Simulation summary

1. MoMn2Si (space group Fm-3m), neutral Mn-on-Si antisite, 32-atom cell: DFT (PBEsol) average nearest-neighbor outward relaxation at the defect site -0.002 Å, maximum host-atom displacement 0.010 Å